Calculated properties

crystal  space group  case  method  remark  result
amorphous Ga-Zn-O with Ga:Zn = 5:1  -  Ga atom (neighbours O at 1.84, 1.86, 1.87 and 1.94 Å; nearest metal Ga at 2.97 Å; 2.35 Å from the defect) at interstitial H (charge +1; as a hydroxyl; nearest metals Ga at 2.3 Å, Ga at 2.8 Å, Ga at 2.9 Å, Zn at 2.9 Å and Ga at 3.1 Å)  r²SCAN ΔSCF  not checked against measurements; a learned potential made the glass; without the cell's charged background, about 0.2 eV higher per unit of positive charge  core-level Ga 2p binding-energy shift (relative to its element's mean in the defect-free film) 0.45 eV
amorphous Ga<sub>2</sub>O<sub>3</sub>  -  Ga atom (with a share of the trapped electrons; neighbours O at 1.87, 1.89 and 1.96 Å; nearest metal Ga at 2.49 Å; 1.41 Å from the defect) at an O vacancy (charge 0; the missing O was bonded to 2 Ga; nearest metals Ga at 1.4 Å, Ga at 1.6 Å, Ga at 2.7 Å, Ga at 3.6 Å and Ga at 3.6 Å)  r²SCAN ΔSCF  not checked against measurements; a learned potential made the glass  core-level Ga 2p binding-energy shift (relative to its element's mean in the defect-free film) -0.09 eV
amorphous Ga-Zn-O with Ga:Zn = 2:1  -  Ga atom (neighbours O at 1.89, 1.95, 1.95 and 2.03 Å; H at 1.62 Å; nearest metal Ga at 2.76 Å; 1.62 Å from the defect) at an O vacancy holding two H (charge 0; as two H on metals; the missing O was bonded to 2 Ga and 2 Zn; nearest metals Ga at 2.2 Å, Ga at 2.4 Å, Zn at 2.5 Å, Zn at 2.6 Å and Ga at 3.6 Å)  HSE06 ΔSCF on r²SCAN geometries  not checked against measurements; a learned potential made the glass  core-level Ga 2p binding-energy shift (relative to its element's mean in the defect-free film) -0.70 eV
wurtzite GaN  P63mc  In on Ga's site next to a vacancy of Ga, charge -3, atom: Ga with 4 N at 1.84 to 1.99 Å, 3.1 Å from the defect  r²SCAN ΔSCF  such values missed their lab check, which had only other elements  core-level Ga 2p binding-energy shift (relative to the perfect crystal) -1.47 eV; initial-state part of the Ga 2p shift (relative to the perfect crystal) -1.44 eV; final-state (screening) part of the Ga 2p shift (relative to the perfect crystal) -0.03 eV
SiO<sub>2</sub> on InGaZnO<sub>4</sub> (both amorphous)  -  Ga atom (bonded to 4 O at 1.78 to 1.93 Å; 4.3 Å from the defect's centre; 1.1 Å into the amorphous InGaZnO4 from the interface) at C on O's site with added H (charge +5; 5.2 Å into the amorphous InGaZnO4 from the interface) in a stack  PBEsol ΔSCF on HSE06 geometries  atoms' shifts narrowly missed their lab check; one small model of the interface; includes a wider rearrangement of the stack; an unsure alignment; atoms move off their sites  core-level Ga 2p binding-energy shift (relative to the mean line inside the amorphous InGaZnO4 without the defect) 0.74 eV; initial-state part of the Ga 2p shift (relative to the mean line inside the amorphous InGaZnO4 without the defect) 0.54 eV; final-state (screening) part of the Ga 2p shift (relative to the mean line inside the amorphous InGaZnO4 without the defect) 0.20 eV